First-principles data

PBE gives Sn₃C₂Ge (I-4m2) (remark: doubtful) an electronic DOS in a window of about ±0.2 eV centered on the Fermi energy of 0.097 states/eV per atom.

PBEsol predicts that CaCrMoO₆ (P312) has an electronic DOS in a window of about ±0.2 eV centered on the Fermi energy of 0.559 states/eV per atom, a spin polarization near EF of 100 % and a max. atomic spin moment ms of 1.874 μB.

LDA gives Hf₄Nb (P-3m1) (at 0.5 GPa) an electronic DOS in a window of about ±0.2 eV centered on the Fermi energy of 0.934 states/eV per atom.

PBEsol gives TiAs (P63/mmc) an electronic DOS in a window of about ±0.2 eV centered on the Fermi energy of 0.460 states/eV per atom.

r2SCAN predicts that Pt₄Pd (C2/m) (+1% biaxial strain in the (001) plane) has an electronic DOS in a window of about ±0.2 eV centered on the Fermi energy of 1.713 states/eV per atom.

RPBE gives SrPtZn (Ima2) (+1.6% biaxial strain in the (001) plane) an electronic DOS in a window of about ±0.2 eV centered on the Fermi energy of 0.415 states/eV per atom.

r2SCAN predicts that Nb₆CoCu (Pm-3) (+1.6% uniaxial strain along [001], other dimensions held) has an electronic DOS in a window of about ±0.2 eV centered on the Fermi energy of 0.865 states/eV per atom, an E_strain of 4.392 meV/atom and an applied uniaxial stress (σ > 0 for tension) of 5.557 GPa.

PBE gives Zr2NbN3 (P-3m1) an electronic DOS in a window of about ±0.2 eV centered on the Fermi energy of 0.368 states/eV per atom.

PBE gives In₂TeS (R-3m) an electronic DOS in a window of about ±0.2 eV centered on the Fermi energy of 0.518 states/eV per atom and a Fermi velocity averaged over the Fermi surface of 6.695 10⁵ m/s.

RPBE gives NbMoN₂ (P6₃/mmc) an electronic DOS in a window of about ±0.2 eV centered on the Fermi energy of 0.334 states/eV per atom.

PBE gives TaSiCSn (Pmm2) (at 7.5 GPa) an electronic DOS in a window of about ±0.2 eV centered on the Fermi energy of 0.526 states/eV per atom and a Fermi velocity averaged over the Fermi surface of 3.969 10⁵ m/s.

PBEsol gives fluorite-type cobalt disilicide (+6.75% shear strain between [110] and [001]) an electronic DOS in a window of about ±0.2 eV centered on the Fermi energy of 0.362 states/eV per atom and a Fermi velocity averaged over the Fermi surface of 6.986 10⁵ m/s.